First-principles data

| formula | symmetry | system | method | remark | result |
|---|---|---|---|---|---|
| ordered Ga$_{0.25}$Al$_{0.75}$As | No. 160 | neutral Al vacancy (V$_{Al}$) (site 2 of 6), 48-site supercell, all Δμ = 0 relative to the elemental phases | SevenNet-0 (machine-learned potential) | - | formation energy 2.58 eV |
| Nb3Te | Pm-3n | N substituting for Te, 1 in 8 | rev-vdW-DF2 | doubtful: it includes the strain energy of another functional's geometry | substitution energy 1.67 eV |
| WMoS$_2$Te$_2$ | No. 6 | 2D form, 2-layer slab | rev-vdW-DF2 | - | share of 589 nm light that the free film absorbs 20.80 %; share of 193 nm light that the free film absorbs 19.91 % |
| Cd$_2$HgSSe$_2$(11-20) | No. 156 | t$_{film}$ = 6.4 Å | LDA | - | ionization energy 5.64 eV |
| LaPtAlSi$_2$(100) | No. 107 | t$_{film}$ = 8.7 Å | PBEsol | - | density of states within about 0.2 eV of the Fermi level 0.409 states/eV per atom |
| K$_4$AgAuP$_2$ | No. 12 | neutral P vacancy (V$_{P}$), 32-atom supercell | LC-ωPBE | doubtful: differences from other cells or methods may come from unequal k-meshes, smearings or other settings | theoretical widest gap near the Fermi level 2.048 eV; net spin moment of the cell 0.250 μB; largest spin moment on one atom 0.036 μB |
| CaLaCuSSe2 | Cmcm | neutral Cu vacancy, 36-atom cell, from the pure elements | BEEF-vdW | doubtful: it includes the strain energy of another functional's geometry | formation energy 0.91 eV |
| SrAuAs | No. 194 | neutral Sr vacancy (V$_{Sr}$), 24-site supercell, all Δμ = 0 relative to the elemental phases | r²SCAN | doubtful | formation energy 4.08 eV |
| Ag$_2$HgGeS$_3$Te(010) | No. 8 | t$_{film}$ = 8.0 Å | r²SCAN | - | ionization energy 6.07 eV |
| YGa$_3$Al$_2$(11-20) | No. 164 | t$_{film}$ = 11.3 Å | HSE06 | - | work function 4.05 eV |
| AuCu$_3$ | No. 194 | Co at the Cu position (Co$_{Cu}$), 1/18 substitution | r2SCAN+rVV10 | doubtful: it includes the strain energy of another functional's geometry | substitution energy 0.61 eV |
| Ca$_2$Sn$_2$SeS$_3$ | No. 139 | - | PET-MAD-S 1.6+D3(BJ) (machine-learned potential) | - | shear modulus (Hill average) 30.37 GPa; Young's modulus (Hill average) 77.69 GPa; highest zone-centre vibration of the computed cell 237.6 cm⁻¹; energy of mixing from CaSnS2 and CaSnSe2 in the P4/mmm structure 4.669 meV/atom; Poisson's ratio (Hill average) 0.279; longitudinal speed of sound in a polycrystal 4.858 km/s |
| ScGa$_4$Al$_3$N$_8$ | No. 8 | neutral antisite Ga on the Al sublattice (Ga$_{Al}$) (site 2 of 3), 32-atom supercell | HSE06 | - | mean outward shift of the defect site's first shell of neighbours 0.048 Å; largest shift of a host atom 0.059 Å |
| ordered Hf$_{0.5}$Zr$_{0.375}$Ti$_{0.125}$ | No. 31 | W at the Zr position (W$_{Zr}$) (site 1 of 2), 1/12 substitution | r²SCAN | - | substitution energy 1.24 eV |
| CdS (cadmium sulfide) | No. 136 | (110) slab, t$_{film}$ = 7.5 Å | PBEsol | - | surface energy 1.17 J/m2 |
| δ-Pd$_2$Al$_3$ | - | In at the Pd position (In$_{Pd}$), 1/18 substitution | HISS | - | density of states within about 0.4 eV of the Fermi level 0.173 states/eV per atom |
| Mo3GeSi5 | Imm2 | (010) surface, 19.3 Å film | MVS | - | work function 4.85 eV |
| BiTeSe$_4$ | No. 10 | 2D form, 4-layer slab | r2SCAN+D3(BJ) | - | cleavage energy 0.40 J/m2 |
| AgCoCl3 | Cmc21 | sheet, 2 layers | rVV10 | not the ground state | largest spin moment on one atom 2.425 μB |
| Ti$_8$SnGeN$_4$O$_2$ | No. 44 | - | HSE06 | - | density of states within about 0.4 eV of the Fermi level 0.385 states/eV per atom; energy of mixing from Ti4SnN2O and Ti4GeN2O in the P-6m2 structure 4.063 meV/atom |
| Mg$_3$La$_3$Cu$_3$As$_2$P$_4$ | No. 8 | - | vdW-DF2 | doubtful: it includes the strain energy of another functional's geometry | formation energy -0.92 eV/atom |
| Ca$_2$MgCo$_2$ | No. 12 | - | HSE06 | - | net magnetic moment 0.64 μB/atom |
| FePt$_{12}$In$_3$ | No. 123 | - | N12 | - | density of states within about 0.4 eV of the Fermi level 0.771 states/eV per atom; spin polarisation near the Fermi level -6.16 %; largest spin moment on one atom 3.139 μB |
| Hf2ZrTiSe8 | C2/m | sheet, 2 layers | HLE17 | - | electron affinity 6.60 eV |
| 4H-niobium diselenide | - | Si at the Se position (Si$_{Se}$) (site 4 of 4), 12.5% Si-doped | optB88-vdW | - | density of states within about 0.4 eV of the Fermi level 0.642 states/eV per atom |
| Sr$_2$ZnNSb | No. 11 | neutral Sb vacancy (V$_{Sb}$), 30-atom supercell | r2SCAN+D3(BJ) | - | theoretical widest gap near the Fermi level 0.553 eV; theoretical gap between filled and empty levels 0.000 eV |
| ScZr$_3$Cu$_4$ | No. 123 | - | HSE06 | - | theoretical band gap 0.00 eV |
| Sc3RuAg2 | P4/mmm | neutral Ru vacancy, 24-atom cell | HSE06 | - | density of states within about 0.4 eV of the Fermi level 0.546 states/eV per atom |
| Ti$_2$VSn$_2$S$_{10}$ | No. 12 | 2D form, 2-layer slab | r2SCAN+D3(BJ) | - | cleavage energy 0.36 J/m2 |
| Ba3Ga2Ge2 | Immm | (010) surface, 7.5 Å film | PBEsol | - | work function 3.18 eV |
| La$_2$Pd$_2$In(100) | No. 127 | t$_{film}$ = 7.8 Å | HSE06 | - | work function 2.68 eV |
| Hg$_2$ZnSTe$_2$ | No. 156 | - | HSEsol | - | theoretical band gap 0.00 eV |